formula & space group & method & density of states within about 0.2 eV of the Fermi energy [states/eV per atom] & average Fermi velocity [10⁵ m/s] \\
\hline
PbP & R3m & optB88-vdW & 0.251 & 5.029 \\